A Ru interstitial (Ru$_\text{i}$) in monoclinic hafnium oxide (P2$_1$/c, no. 14) (net spin 1 μB at charge +3 and 2 μB at charge +2) was studied in r2SCAN (remark: a lower electronic state was found; the spin is unsure; from an extrapolated curve; such barriers missed their lab check, and real ones can be far lower), where its classical capture barrier from the configuration-coordinate curves (electron capture at charge +3) equals 0.33 eV.